r2SCAN run on BaCeN₂ [No. 194] finished: average volume per atom = 18.4 Å³/atom